Q: What does r²SCAN give for HKO8P2Zn2 (P-1)?
A: The density-of-states mass of conduction electrons is 0.54 m0, the Nc at 300 K is 9.8e+18 cm⁻³, the splitting between the lowest and second-lowest conduction bands is 1.64 eV, the effective mass of holes is 8.0 m0, the hole DOS effective mass is 11 m0 and the NV (300 K) is 9e+20 cm⁻³.

Task: estimate the r²SCAN result for the holmium hafnium sulfide Ho2HfS5 (Pnma).
Answer: density-of-states mass of conduction electrons 0.74 m0, Nc at 300 K 1.6e+19 cm⁻³, splitting between the lowest and second-lowest conduction bands 0.37 eV, effective mass of holes 0.73 m0, hole DOS effective mass 0.70 m0 and NV (300 K) 1.5e+19 cm⁻³

Task: estimate the r²SCAN result for the potassium copper cadmium fluoride K3CuCd2F9 (C2/m).
Answer: density-of-states mass of conduction electrons 6.8 m0, Nc at 300 K 4.4e+20 cm⁻³, spacing of the two lowest conduction bands in the spin channel of the CBM 1.59 eV, effective mass of holes 3.4 m0, hole DOS effective mass 4.9 m0 and NV (300 K) 2.8e+20 cm⁻³

Task: estimate the r²SCAN result for the lithium thorium selenide Li4ThSe4 (C2/m).
Answer: density-of-states mass of conduction electrons 2.4 m0, Nc at 300 K 9.1e+19 cm⁻³, splitting between the lowest and second-lowest conduction bands 0.64 eV, effective mass of holes 1.3 m0, hole DOS effective mass 4.6 m0 and NV (300 K) 2.5e+20 cm⁻³

Task: estimate the r²SCAN+rVV10 result for C30H32N6NiO4P2S4 (P-1).
Answer: density-of-states mass of conduction electrons 13 m0, Nc at 300 K 1.2e+21 cm⁻³, spacing of the two lowest conduction bands in the spin channel of the CBM 0.50 eV, absolute energy difference between the majority- and minority-spin conduction band edges 0.00 eV, effective mass of holes 13 m0 and hole DOS effective mass 5.0 m0

Task: estimate the r²SCAN+rVV10 result for TlAgB2Br8 (R-3).
Answer: density-of-states mass of conduction electrons 0.69 m0, Nc at 300 K 1.4e+19 cm⁻³, splitting between the lowest and second-lowest conduction bands 0.75 eV, effective mass of holes 3.8 m0, hole DOS effective mass 11 m0 and NV (300 K) 8.7e+20 cm⁻³

Task: estimate the r²SCAN+rVV10 result for the barium calcium uranium sulfide Ba3CaU2S9 (P-3m1).
Answer: density-of-states mass of conduction electrons 4.8 m0, Nc at 300 K 2.6e+20 cm⁻³, spacing of the two lowest conduction bands in the spin channel of the CBM 0.07 eV, hole DOS effective mass 29 m0, NV (300 K) 3.9e+21 cm⁻³ and splitting between the top valence band and the next same-spin band 0.18 eV

Task: estimate the r²SCAN result for K2O8RbScV2 (P-3m1).
Answer: density-of-states mass of conduction electrons 2.6 m0, Nc at 300 K 1e+20 cm⁻³, splitting between the lowest and second-lowest conduction bands 0.00 eV, effective mass of holes 3.0 m0, hole DOS effective mass 9.1 m0 and NV (300 K) 6.8e+20 cm⁻³